First-principles data

Calculations on LaAg2 [No. 191] (constrained to the LaZn2 lattice) with r²SCAN yield a lowest zone-center optical phonon frequency (negative if imaginary) of 69.49 cm⁻¹.
With PET-MAD-S 1.6+D3(BJ) (machine-learned potential), we obtain for AlBNSb [No. 187] a lowest zone-center optical phonon frequency (negative if imaginary) of -200.2 cm⁻¹.
With PET-OMat-S (machine-learned potential), we obtain for HfCrTaN3 [P3m1] a lowest zone-center optical phonon frequency (negative if imaginary) of 87.01 cm⁻¹.
Calculations on Zr2CSi [Pmm2] with PET-MAD-S 1.6 (machine-learned potential) yield a lowest zone-center optical phonon frequency (negative if imaginary) of -48.15 cm⁻¹.
With PET-OMat-S (machine-learned potential), we obtain for Ru2Co2PdNi3 [No. 25] a lowest zone-center optical phonon frequency (negative if imaginary) of 117.2 cm⁻¹.
With PBE, we obtain for AgCuAl2 [No. 10] ((001) in-plane biaxial strain of +2.4%, no out-of-plane cell relaxation) a lowest zone-center optical phonon frequency (negative if imaginary) of 88.90 cm⁻¹.
Calculations on RbBrF6 [R-3] with SevenNet-l3i5 (machine-learned potential) yield a lowest zone-center optical phonon frequency (negative if imaginary) of 21.67 cm⁻¹.
Calculations on AuInTe2 [No. 166] with PBEsol yield a lowest zone-center optical phonon frequency (negative if imaginary) of 51.51 cm⁻¹.
With PBEsol, we obtain for Mg3Zn2S5 [No. 139] a lowest zone-center optical phonon frequency (negative if imaginary) of 33.93 cm⁻¹.
With CHGNet 0.3.0 (machine-learned potential), we obtain for PbRu2TiO6 [No. 146] a lowest zone-center optical phonon frequency (negative if imaginary) of 70.71 cm⁻¹.
Calculations on a 2D sheet of MoSSe (ε_biax = +1% in plane) with PET-OMAD-S (machine-learned potential) yield a lowest zone-center optical phonon frequency (negative if imaginary) of 201.1 cm⁻¹.
Calculations on ZrTiO4 [No. 115] (2.5 GPa) with PBEsol yield a lowest zone-center optical phonon frequency (negative if imaginary) of -142.0 cm⁻¹.
With PBE, we obtain for Ta2MoOs [No. 225] ((001) in-plane biaxial strain of +3%) a lowest zone-center optical phonon frequency (negative if imaginary) of 138.8 cm⁻¹.
With PBE, we obtain for Ga3Al2As3Sb2 [I-4m2] a lowest zone-center optical phonon frequency (negative if imaginary) of 50.82 cm⁻¹.
Calculations on CdS [No. 156] with PBE yield a lowest zone-center optical phonon frequency (negative if imaginary) of 20.60 cm⁻¹.
Calculations on BN [No. 187] with GFN1-xTB (tight binding) yield a lowest zone-center optical phonon frequency (negative if imaginary) of 10.67 cm⁻¹.
With PET-MAD-S 1.6+D3(BJ) (machine-learned potential), we obtain for HgZn3Se2Te2 [No. 25] (ε_[100] = +0.5%, uniaxial) a lowest zone-center optical phonon frequency (negative if imaginary) of 26.25 cm⁻¹.
With MACE-MPA-0 (machine-learned potential), we obtain for Sc4YBN6 [No. 156] a lowest zone-center optical phonon frequency (negative if imaginary) of -319.9 cm⁻¹.
With PBEsol, we obtain for CaPbTi2O6 [No. 25] a lowest zone-center optical phonon frequency (negative if imaginary) of 81.21 cm⁻¹.
With PBE, we obtain for Y2O2Se [No. 164] (uniaxially strained by +2% along [0001], zero transverse strain) a lowest zone-center optical phonon frequency (negative if imaginary) of 125.4 cm⁻¹ and an average high-frequency dielectric constant of 5.553.
With SevenNet-l3i5 (machine-learned potential), we obtain for ZrV3Si2Ge2 [No. 6] a lowest zone-center optical phonon frequency (negative if imaginary) of 109.8 cm⁻¹.
With PBE, we obtain for AlB2-type ZrB2 [No. 191] (uniaxially strained by +3.6% along [11-20], zero transverse strain) a lowest zone-center optical phonon frequency (negative if imaginary) of 416.4 cm⁻¹.
Calculations on BiTeCl [P63mc] (+1.5% uniaxial strain along [0001]) with LDA yield a lowest zone-center optical phonon frequency (negative if imaginary) of 20.69 cm⁻¹.
With PBEsol, we obtain for Ba2AlTaO6 [Fm-3m] a lowest zone-center optical phonon frequency (negative if imaginary) of 136.4 cm⁻¹, an average high-frequency dielectric constant of 4.712, a directionally averaged long-wavelength refractive index of 2.171 and a birefringence (n_e − n_o) of 0.000.
Calculations on NaInGeF6 [F-43m] with PBEsol yield a lowest zone-center optical phonon frequency (negative if imaginary) of 50.78 cm⁻¹.
With SevenNet-0 (machine-learned potential), we obtain for PbTi2HfO6 [P4/mmm] a lowest zone-center optical phonon frequency (negative if imaginary) of -205.8 cm⁻¹.
With PBE, we obtain for LiNiGa2 [No. 225] a lowest zone-center optical phonon frequency (negative if imaginary) of 158.8 cm⁻¹.
With PBE, we obtain for InScAl2O6 [P21/c] (-1% biaxial strain in the (001) plane) a lowest zone-center optical phonon frequency (negative if imaginary) of -97.25 cm⁻¹.
Calculations on TaFe3 [No. 225] with PBE yield a lowest zone-center optical phonon frequency (negative if imaginary) of 200.3 cm⁻¹.
With PET-OMAD-S (machine-learned potential), we obtain for NaTi2CP [No. 99] a lowest zone-center optical phonon frequency (negative if imaginary) of 107.0 cm⁻¹.
With LDA, we obtain for TiSiC2 [No. 115] a lowest zone-center optical phonon frequency (negative if imaginary) of 259.2 cm⁻¹.
Calculations on K4ZnP2 [R-3m] (+4.5% biaxial strain in the (0001) plane, other dimensions held) with PBEsol yield a lowest zone-center optical phonon frequency (negative if imaginary) of 47.10 cm⁻¹.